First-principles data

[r2SCAN + a Boltzmann size-effect model] LiRh₃ (Imm2, orthorhombic), J ∥ [11-1] on (101), single crystal, Fuchs-Sondheimer-type diffuse surfaces with p = 0 (remark: not checked against measurements; its bulk resistivity comes from a calculation that missed its lab check): resistivity of a 5 nm wide square wire at 295 K = 35.6 μΩ cm, resistivity of a 10 nm wide square wire at 295 K = 25.8 μΩ cm, resistivity of a 20 nm wide square wire at 295 K = 20.9 μΩ cm
[r2SCAN + a Boltzmann size-effect model] AuNi₂Sn₄ (R-3m, rhombohedral), monocrystalline, zero surface specularity, mean over crystallographic orientations (remark: not checked against measurements; its bulk resistivity comes from a calculation that missed its lab check): resistivity of a 5 nm wide square wire at 295 K = 43.7 μΩ cm, resistivity of a 10 nm wide square wire at 295 K = 27.4 μΩ cm, resistivity of a 20 nm wide square wire at 295 K = 19.2 μΩ cm, resistivity of a 50 nm wide square wire at 295 K = 14.3 μΩ cm
[RPBE + a Boltzmann size-effect model] PRuTi (P-62m, hexagonal), J ∥ [11-20] on (0001), single crystal, Fuchs-Sondheimer-type diffuse surfaces with p = 0 (remark: not checked against measurements; its bulk resistivity comes from a calculation that missed its lab check; the phonons aren't converged; the lattice has imaginary phonons at 295 K in one or more functionals; the mean free path is too short for Boltzmann transport to be reliable): resistivity of a 5 nm wide square wire at 295 K = 863 μΩ cm, resistivity of a 10 nm wide square wire at 295 K = 830 μΩ cm, resistivity of a 20 nm wide square wire at 295 K = 815 μΩ cm